Calculated properties

| formula | space group | functional | largest eigenvalue of κ_lat (r2SCAN, phonon BTE, T = 300 K) [W m-1 K-1] |
|---|---|---|---|
| tetragonal ordered BeTe0.5Se0.5 | I-42d | r2SCAN | 42.63 |
| monoclinic B5 Be6 Cs1 Na2 O15 | C2 | r2SCAN | 1.96 |
| orthorhombic Ca3 Pb1 Se4 | Pmmm | r2SCAN | 4.74 |
| orthorhombic O6 Pt3 Zn1 | Cmmm | r2SCAN | 27.38 |